Calculations on CrF3 (R-3c) with r²SCAN+U yield a volume per atom of 12 A^3/atom.

Calculations on Mn2ZnPo4 (Fd-3m, No. 227) with DFT (r2SCAN) yield a D_calc of 7.91 g/cm3, an energy relative to the most stable decomposition products of 36 meV atom⁻¹, a cohesive energy of 2.62 eV/atom and a Fermi-level density of states of 0.40 per eV per atom.

Calculations on TlOH (P21, No. 4) with rev-vdW-DF2 yield a vacuum level difference across the freestanding monolayer of 0.00 eV.

Calculations on Fe2Sn3Sb (Fmm2, No. 42) with DFT-PBE yield a theoretical band gap E_g of 0.0 eV.